With B2GP-PLYP-D3(BJ)//ωB97X-D3(BJ), we obtain for the gas-phase dissociative ionization e⁻ + HfCp2Br → HfCp2⁺ + Br + 2 e⁻ (remark: not checked against measurements) a 0 K thermochemical threshold energy of 10.20 eV.
Calculations on the gas-phase dissociative electron attachment e⁻ + Y(EtCp)2 → Y(EtCp)⁻ + EtCp with ωB97M-V//ωB97X-D3(BJ) (remark: not checked against measurements) yield a 0 K thermochemical threshold energy of 3.77 eV.
With PBE0-D3(BJ)//ωB97X-D3(BJ), we obtain for the dissociative (e,2e) reaction of gas-phase SF₅Br leading to neutral SF₄Br and the F⁺ ion (remark: not checked against measurements; a species has a lower, rearranged form) a 0 K thermochemical threshold energy of 21.52 eV.
Calculations on the gas-phase dissociative electron attachment e⁻ + Ta(NtBu)(NMe2) → Ta(NMe2)⁻ + NtBu with B2GP-PLYP-D3(BJ)//ωB97X-D3(BJ) (remark: not checked against measurements) yield a 0 K thermochemical threshold energy of 6.20 eV.
With r²SCAN-D4//ωB97X-D3(BJ), we obtain for dissociative attachment (e + SiS → Si + S⁻, gas phase) (remark: not checked against measurements) a 0 K thermochemical threshold energy of 4.11 eV.
With ωB97M-V//ωB97X-D3(BJ), we obtain for the gas-phase dissociative ionization e⁻ + Sn(OH)(dmap) → Sn(dmap) + OH⁺ + 2 e⁻ (dmap: 1-dimethylamino-2-propoxo) (remark: not checked against measurements) a 0 K thermochemical threshold energy of 17.14 eV.
With PBE0-D3(BJ)//ωB97X-D3(BJ), we obtain for the gas-phase dissociative electron attachment e⁻ + Si(NCO)4 → Si(NCO)3 + NCO⁻ (remark: not checked against measurements) a 0 K thermochemical threshold energy of 1.77 eV.
Calculations on the gas-phase dissociative ionization e⁻ + Mn(CO) → Mn⁺ + CO + 2 e⁻ with PBE0-D3(BJ)//ωB97X-D3(BJ) (remark: not checked against measurements) yield a 0 K thermochemical threshold energy of 7.14 eV.
With ωB97M-V//ωB97X-D3(BJ), we obtain for the gas-phase ion-pair formation e⁻ + AgCl(PMe3) → AgCl⁻ + PMe3⁺ + e⁻ (remark: not checked against measurements) a 0 K thermochemical threshold energy of 8.13 eV.
With r²SCAN-D4//ωB97X-D3(BJ), we obtain for the gas-phase dissociative ionization e⁻ + SiCl3(dmae) → SiCl2(dmae)⁺ + Cl + 2 e⁻ (dmae: 2-dimethylaminoethoxo) (remark: not checked against measurements) a 0 K thermochemical threshold energy of 9.35 eV.
With CCSD(T)//ωB97X-D3(BJ), we obtain for the dissociative (e,2e) reaction of gas-phase BF₂Cl leading to neutral BF₂ and the Cl⁺ ion (remark: not checked against measurements) a 0 K thermochemical threshold energy of 18.11 eV.
Calculations on dissociative electron ionisation of an isolated FeOBr molecule into FeO⁺, atomic bromine and 2 outgoing electrons with ωB97M-V//ωB97X-D3(BJ) (remark: not checked against measurements) yield a 0 K thermochemical threshold energy of 11.96 eV.
With CCSD(T)//ωB97X-D3(BJ), we obtain for the gas-phase dissociative electron attachment e⁻ + SiHMe3 → SiMe3⁻ + H (remark: not checked against measurements) a 0 K thermochemical threshold energy of 3.09 eV.
With ωB97M-V//ωB97X-D3(BJ), we obtain for the dissociative (e,2e) reaction of gas-phase SiO(OH) leading to neutral Si(OH) and the O⁺ ion (remark: not checked against measurements) a 0 K thermochemical threshold energy of 19.42 eV.
Calculations on dissociative electron ionisation of an isolated Si(O)H(OH) molecule into SiH(OH)⁺, atomic oxygen and 2 outgoing electrons with CCSD(T)//ωB97X-D3(BJ) (remark: not checked against measurements) yield a 0 K thermochemical threshold energy of 15.04 eV.
With ωB97M-V//ωB97X-D3(BJ), we obtain for the dissociative (e,2e) reaction of gas-phase CF₃CH₂CHF₂ leading to neutral CF₃CH₂CHF and the F⁺ ion (parent molecule: 1,1,1,3,3-pentafluoropropane) a 0 K thermochemical threshold energy of 22.54 eV.